First-principles data

| compound | space group | method | magnetic moment [μB/atom] |
|---|---|---|---|
| Cs4 I5 In1 | P4 | r2SCAN+rVV10 | 0.00 |
| Al1 Hf4 N3 | Pm-3m | r2SCAN | 0.00 |
| Ca2 Sn6 Zn3 | Cmcm | r2SCAN | 0.00 |
| Ca1 Ge1 Te2 | R-3m | r2SCAN | 0.00 |
| Cr4 Mn1 S8 Zn1 | F-43m | r2SCAN | 0.50 |
| Ag2 F4 Ni1 | P2_1/c | r2SCAN | 0.00 |
| Ag6CdF12 | R-3 | r2SCAN | 0.21 |
| Li3Ni4SbO8 | C2/m | HSE06 | 0.25 |
| Al5 Cu1 S8 | F-43m | r2SCAN | 0.00 |
| Nb5 Se4 | I4/m | r2SCAN | 0.00 |
| Al1 Zn2 Zr2 | I4/mmm | r2SCAN | 0.00 |
| alpha-Hg3S2Cl2 | - | r2SCAN+rVV10 | 0.00 |